formula & space group & case & observed & theory & calculated band gap E$_{g}$ [eV] \\
\hline
stannite CuZn2InS4 & I-42m & (100) surface, 13.6 Å film & - & HSE06 & 2.38 \\
(100) SrAg$_{2}$GaS$_{4}$ surface & I-42m & 16.8 Å slab & - & HISS & 0.00 \\
(100) V$_{2}$In surface & I4/mmm & 6.3 Å slab & - & LDA & 0.00 \\
In$_{5}$PAs$_{4}$ & Imm2 & - & - & HSE06 & 0.58 \\
AgCl (silver monochloride) & R3m & - & AgCl (rock-salt, Fm-3m): band gap = 3.2 eV (300 K, indirect) & HSE06 & 2.64 \\
TiVGe & Pnma & (001) surface, 12.0 Å film & - & r2SCAN & 0.00 \\
ZrW$_{2}$MoSe$_{5}$S$_{3}$ & Pm & - & - & HSE06+D3(BJ) & 0.00 \\
EuHg & Pm-3m & (110) surface, 10.7 Å film & - & HSE06 & 0.00 \\
MgZn$_{2}$S$_{3}$ & Imm2 & - & - & sX-LDA & 3.25 \\
(0001) Ta$_{5}$W$_{2}$ surface & R-3m & 6.5 Å slab & - & r²SCAN+rVV10 & 0.00 \\
(100) In$_{3}$Ga$_{2}$Sn$_{2}$ surface & C2/m & 5.1 Å slab & - & HSE06 & 0.00 \\
(110) TaNbWMo surface & P4mm & 11.3 Å slab & - & HSE06 & 0.00 \\
RbIrTe$_{2}$ & R-3m & - & - & HSE06 & 1.54 \\
Ta2W3 & - & (001) film, about 8 Å thick ({100} on the underlying cubic axes) & - & HSE12s & 0.00 \\
(100) Cs$_{2}$SnCl$_{4}$Br$_{2}$ surface & I4/mmm & 11.3 Å slab & - & HSEsol & 3.56 \\
(100) Fe$_{3}$PtNi$_{2}$ surface & Pmma & 3.6 Å slab & - & r2SCAN & 0.00 \\